{"formula": "orthorhombic HgNa2SiO4", "sg": "C2221", "xc": "LAK", "conduction-band effective mass [m_e]": 0.47}
{"formula": "orthorhombic Co2Fe2TiY", "sg": "Imm2", "xc": "DFT (PBE)", "remark": "doubtful", "volume [Å3/atom]": 14.3}
{"formula": "Cu2S", "sg": "R-3m", "observed": "Cu2S (orthorhombic): density = 5.6 g/cm³ (298 K)", "xc": "DFT (PBEsol)", "unit-cell edge length a [Å]": 6.973, "c [Å]": 8.350, "theoretical density [g/cm3]": 4.510, "mean nearest-neighbor separation [Å]": 2.179}
{"formula": "Janus MoSSe", "sg": "P3m1", "case": "on the lattice of GeSSe", "xc": "rev-vdW-DF2", "C33 [GPa]": 30.58, "C44 [GPa]": 17.16}